Simulation summary

- spinel ZnSc$_2$S$_4$, element: Zn: r2SCAN, with a core hole mean E$_B$(Zn 2p3/2) with the core hole included 1021.07 eV, span of 2p3/2 XPS binding energies over all zinc sites 0.00 eV